Relaxed structures from a DFT study of the aqueous oxidation of the Ga-As bond of Ga(OH)2(H2O)-AsH2 (a cluster model of GaAs) by H2O2; no further explicit waters, multistep oxidation

They can include metastable forms and fragments. Learned potentials proposed many of the starting structures.

A reactant or product on its own (1 As, 1 Ga, 6 H and 4 O atoms, singlet), relaxed in B3LYP-D4 in a continuum of water:
12
pbc="F F F"
O -0.781 1.386 -2.112
Ga -0.183 0.71 -0.522
O -0.602 1.834 0.863
O -1.463 -0.846 -0.205
O 1.459 -0.097 -0.516
As 2.162 -0.919 0.953
H -0.374 0.938 -2.868
H -0.089 1.607 1.654
H -1.145 -1.484 0.46
H -1.668 -1.368 -1.001
H 1.702 0.089 2.019
H 0.981 -1.851 1.276
